DFT results

formula	symmetry	system	functional	result
Li2HfWO6	C2	+0.8% uniaxial strain along [001]	HSE06@PBE	calculated band gap 5.29 eV
ZrTa2WC4	Cmmm	+3% biaxial strain in the (010) plane, other dimensions held	PW91	density of electronic states g(E) within roughly 0.2 eV on either side of the Fermi level 0.337 states/eV per atom